Calculated properties

r²SCAN run on Zr₃TiNi₈ [Immm] finished: mean distance from Zr to its 10 nearest neighbours = 2.657 Å
r²SCAN run on ZrTi₅NbBi [Amm2] finished: mean distance from Zr to its 10 nearest neighbours = 2.980 Å